{"compound": "IrLaAs2", "system": "(11-20) slab, film thickness ~10 Å, plane indexed on the ordered lattice, Ce replacing the outermost La atoms", "method": "PBEsol", "density of states within about 0.2 eV of the Fermi level [states/eV per atom]": 1.238, "spin polarisation near the Fermi level [%]": 57.80, "largest spin moment on one atom [μB]": 0.813}
{"compound": "Ti5Co6Ni", "space_group": "Immm", "system": "(001) surface, 17.8 Å film", "method": "r2SCAN+rVV10", "density of states within about 0.2 eV of the Fermi level [states/eV per atom]": 0.788}
{"compound": "Ag3Pd5(110)", "space_group": "Fmmm", "system": "film 11.4 angstroms in thickness", "method": "TM", "density of states within about 0.2 eV of the Fermi level [states/eV per atom]": 0.822}
{"compound": "Bi3Sr2(001)", "space_group": "Pnna", "system": "film 9.9 angstroms in thickness", "method": "r2SCAN", "density of states within about 0.2 eV of the Fermi level [states/eV per atom]": 0.434}
{"compound": "BiMg8(001)", "space_group": "I4/mmm", "system": "film 8.9 angstroms in thickness", "method": "PBEsol", "remark": "doubtful", "density of states within about 0.2 eV of the Fermi level [states/eV per atom]": 0.519}
{"compound": "BiSnAg(100)", "space_group": "I4mm", "system": "film 6.7 angstroms in thickness", "method": "r2SCAN", "remark": "doubtful", "density of states within about 0.2 eV of the Fermi level [states/eV per atom]": 0.461}
{"compound": "RuNiAl", "space_group": "Cmcm", "method": "PBEsol", "density of states within about 0.2 eV of the Fermi level [states/eV per atom]": 0.910}
{"compound": "GaRuMg(100)", "space_group": "Amm2", "system": "film 6.3 angstroms in thickness", "method": "PBEsol", "density of states within about 0.2 eV of the Fermi level [states/eV per atom]": 0.878}